Simulation summary

DFT-PBE predicts that GeS (No. 216) (at 2 gigapascals) (remark: doubtful: it includes the strain energy of another functional's geometry) has an enthalpy relative to the rock-salt phase of 346.8 meV atom⁻¹.
DFT (LDA) predicts that WC-type VN (No. 187) (at 9 gigapascals) (remark: doubtful: it includes the strain energy of another functional's geometry) has an enthalpy relative to the rock-salt phase of -196.6 meV atom⁻¹.